Simulation summary

r²SCAN+rVV10 run on MnInSn2S5 (P21, No. 4) finished: electron density-of-states effective mass = 4.2 m0, effective density of states for electrons at T = 300 K = 2.1e+20 cm^-3, separation between the lowest conduction band and the next one of the same spin = 0.00 eV, m_h = 0.70 m0, density of states effective mass of holes = 1.3 m0, effective density of states in the valence band at 300 K = 3.5e+19 cm^-3